{"formula": "a Ge vacancy near the interface of SiO2 on Si0.75Ge0.25(001) strained to Si", "case": "6.3 Å into the Si0.75Ge0.25 from interface 1, at a site bonded to 1 Ge + 3 Si", "xc": "hybrid DFT (HSE06)", "remark": "one site in one model; one charge is only metastable; a nearby site is lower; a lower state of another sort isn't counted; this method missed its lab check", "trap energy E_T − E_v in Si0.75Ge0.25 band-edge reference, vertical transition +1 → 0 [eV]": 0.10, "E(q = 0, geometry of q = +1) − E(q = 0, relaxed geometry) [eV]": 0.17, "mass-weighted distortion ΔQ (+1/0) [amu^½ Å]": 8.6}
{"formula": "near-interface Si vacancy in a pseudomorphic Si0.75Ge0.25/Si(001) heterostructure", "case": "3.4-Å depth into Si0.75Ge0.25 relative to interface 1, bonded to 4 Si atoms", "xc": "hybrid DFT (HSE06)", "remark": "one site in one model; one charge is only metastable; a nearby site is lower; a lower state of another sort isn't counted; this method missed its lab check", "trap energy E_T − E_v in Si0.75Ge0.25 band-edge reference, vertical transition +1 → 0 [eV]": 0.01, "E(q = 0, geometry of q = +1) − E(q = 0, relaxed geometry) [eV]": 0.21, "mass-weighted distortion ΔQ (+1/0) [amu^½ Å]": 4.8}
{"formula": "Si vacancy near the interface of HfO2/SiO2 on Si0.75Ge0.25(001) strained to Si", "case": "7.3 Å into the Si0.75Ge0.25 from interface 1, the upper (001) face of Si0.75Ge0.25 against SiO2, at a site bonded to 2 Ge + 2 Si", "xc": "hybrid DFT (HSE06)", "remark": "one site in one model; a metastable level; not converged with the cell's size; this method missed its lab check", "trap energy E_T − E_v in Si0.75Ge0.25 band-edge reference, vertical transition -1 → -2 [eV]": 0.79, "E(q = -2, geometry of q = -1) − E(q = -2, relaxed geometry) [eV]": 0.07, "trap energy E_T − E_v in Si0.75Ge0.25 band-edge reference, vertical transition -2 → -1 [eV]": 0.56, "E(q = -1, geometry of q = -2) − E(q = -1, relaxed geometry) [eV]": 0.16, "mass-weighted distortion ΔQ (-1/-2) [amu^½ Å]": 2.2}